According to GAM, Ti$_{3}$Te$_{4}$ (C2/m) (at a pressure of 3 GPa) has a theoretical E$_{g}$ of 0.00 eV.
At the HISS level, Np3Te4 (I-43d) shows a theoretical E$_{g}$ of 0.00 eV.
At the HSE06 level, Sc$_{6}$SnGeS$_{4}$ (C2/m) (-1% uniaxial deformation along [010]) shows a theoretical E$_{g}$ of 0.00 eV.
According to HISS+SOC, LaZnGa (C2/m) has a theoretical E$_{g}$ of 0.00 eV.